Computed values

compound	symmetry	functional	remark	energy of mixing from AgNbSe3 and AgNbS3 in the Cmcm structure [meV/atom]
orthorhombic AgNbSeS₂	Cmc2₁	HSE	doubtful: it includes the strain energy of another functional's geometry	3.563